Computed values

When 2H-AlAgO2 is calculated with HSE06, the computed maximum bandgap in the neighbourhood of the Fermi energy is 2.865 eV and the computed energy gap between occupied and unoccupied states is 2.865 eV. In the lab, AlAgO2 (β, cristobalite type) shows a band gap of 2.83 eV.
We ran BEEF-vdW on Hf2Fe2Ir4Co3NiGa4 (Fmm2) (remark: doubtful: it includes the strain energy of another functional's geometry) and found that its ΔEf is -0.4 eV/atom.